Calculated properties

LiBeAl3Si33C36 [Cm] / r2SCAN / formation energy: -0.24 eV/atom
Co2NiBeSi4 [R-3m] / r2SCAN / formation energy: -0.40 eV/atom
Ce4PtO9 [Fmmm] / r2SCAN / formation energy: -3.23 eV/atom
zinc diphosphide (ZnP2) [Pna2_1] / r2SCAN+rVV10 / formation energy: -0.31 eV/atom [experiment: ZnP2 (phase not stated): formation enthalpy -24.3 kcal/mol (298 K)]